DD-PBE0 on HSE06 geometries predicts that C on O's site next to Y on Hf's site in HfO2 in Pca21 (charge 0, spin 1/2, on the O site with 4 Hf at a mean 2.18 Å, about C1 symmetry, nucleus: Hf with 7 O at 1.99 to 2.26 Å, 4.54 Å from the atom with the most spin) (remark: the electron may be partly the host's own) has a net spin on the atom (in its Voronoi cell) of 0.004 electrons.

DD-PBE0 on HSE06 geometries gives a Mo interstitial defect in 4H-carborundum in P6₃mc (4H polytype, charge +3, spin 3/2, about C3v symmetry, nucleus: Mo with 6 C at 2.11 to 2.32 Å and 6 Si at 2.27 to 2.56 Å, part of the defect and with the most spin) (remark: the ground state is unsure) a net spin on the atom (in its Voronoi cell) of 1.465 electrons.